First-principles data

hybrid DFT (HSE06) predicts that SrGeS2 in Pm has a computed least direct gap of 1.41 eV and a computed band gap with spin-orbit coupling of 1.39 eV.
hybrid DFT (HSE06) predicts that BaYb2CoO5 in Pnma has a computed band gap of 3.34 eV.